Q: What does r2SCAN+SOC give for a neutral Al vacancy in RuPtAl2 (space group P4/mmm) (32-atom cell)?
A: The electronic DOS in a window of about ±0.4 eV centered on the Fermi energy is 0.183 states/eV per atom.

Task: estimate the HSE06 result for neutral antisite Sb on the Ti sublattice in Zr3Ti3NiSb2 (space group P31m) (27-atom cell).
Answer: electronic DOS in a window of about ±0.4 eV centered on the Fermi energy 0.574 states/eV per atom

Q: What does HSE06 give for a Ba atom occupying a Sr lattice site in SrYIr4 (space group F-43m) (1 in 4)?
A: The electronic DOS in a window of about ±0.4 eV centered on the Fermi energy is 0.575 states/eV per atom.

Task: estimate the r2SCAN+SOC result for a neutral S vacancy (site 2 of 2) in BaHf4S8 (space group R-3m) (26-atom cell).
Answer: electronic DOS in a window of about ±0.4 eV centered on the Fermi energy 0.372 states/eV per atom

Q: What does LDA give for an Au atom occupying a Pd lattice site in PdCu4 (space group C2/m) (1 in 6)?
A: The electronic DOS in a window of about ±0.4 eV centered on the Fermi energy is 0.309 states/eV per atom.

Task: estimate the PBEsol result for Pd2AuSi4 (space group R-3m).
Answer: electronic DOS in a window of about ±0.4 eV centered on the Fermi energy 0.305 states/eV per atom

Q: What does SOGGA give for bcc vanadium?
A: The electronic DOS in a window of about ±0.4 eV centered on the Fermi energy is 1.635 states/eV per atom.

Task: estimate the HSEsol result for a Sn atom occupying a Ge lattice site in BaPdSiGe2 (space group I4mm) (1 in 10).
Answer: electronic DOS in a window of about ±0.4 eV centered on the Fermi energy 0.299 states/eV per atom

Q: What does HISS give for a Fe atom occupying a Co lattice site (site 6 of 6) in Co3Pd2 (space group P3m1) (16.7% Fe)?
A: The electronic DOS in a window of about ±0.4 eV centered on the Fermi energy is 0.319 states/eV per atom, the spin polarization around the Fermi energy is -30.16 %, the net spin magnetisation per cell is 14.59 μ_B and the largest single-site spin moment (m_max) is 3.471 μ_B.

Q: What does r2SCAN give for Ru2RhCo2Al5 (space group Pm)?
A: The electronic DOS in a window of about ±0.4 eV centered on the Fermi energy is 0.408 states/eV per atom and the mixing enthalpy with respect to P2/m Ru3Co2Al5 and P2/m Rh3Co2Al5 is -22.88 meV/atom.

Q: What does optB88-vdW give for LaIrSbO (space group P4/nmm)?
A: The electronic DOS in a window of about ±0.4 eV centered on the Fermi energy is 0.387 states/eV per atom.

Q: What does r2SCAN give for a neutral Co vacancy in Ba2LaCo2TaO8 (space group P4/mmm) (28-atom cell) (remark: doubtful: the run may have ended in a false, metastable or unconverged electronic or spin state)?
A: The electronic DOS in a window of about ±0.4 eV centered on the Fermi energy is 0.173 states/eV per atom, the spin polarization around the Fermi energy is -73.84 %, the net spin magnetisation per cell is 7.852 μ_B and the largest single-site spin moment (m_max) is 2.405 μ_B.

Task: estimate the HSE06 result for CoGa5 (space group I4/mcm).
Answer: electronic DOS in a window of about ±0.4 eV centered on the Fermi energy 0.244 states/eV per atom

Q: What does PBEsol give for neutral antisite Ir on the In sublattice (12-fold site) in Sc2IrPtIn4 (space group Amm2) (24-atom cell)?
A: The electronic DOS in a window of about ±0.4 eV centered on the Fermi energy is 0.480 states/eV per atom.

Q: What does PBEsol give for Ti3GeN2 (space group P63/mmc)?
A: The electronic DOS in a window of about ±0.4 eV centered on the Fermi energy is 0.448 states/eV per atom.

Q: What does r2SCAN give for a Ga atom occupying an In lattice site in Ag2InSe2S (space group Cc) (1 in 6)?
A: The electronic DOS in a window of about ±0.4 eV centered on the Fermi energy is 0.523 states/eV per atom.